Calculated properties

BaSr4Mg4 [I4/mmm, No. 139] by WC (remark: doubtful) -> density of states N(E) averaged over approximately E_F ± 0.2 eV 1.026 states/eV per atom
MgZr3O [Cmcm, No. 63] by DFT-PBEsol -> bulk modulus B 109 GPa
Pb4Sn3Te7 [R3m], -3.6% biaxial strain in the (0001) plane, other dimensions held by DFT-r2SCAN -> mean distance to the closest neighbouring atom 3.143 Å, minimum first-shell distance around Pb 3.180 Å, maximum first-shell Pb–neighbour separation r_max 3.196 Å
AlPGeS [P3m1, No. 156] by DD-RSH-CAM -> calculated minimum direct energy gap 2.811 eV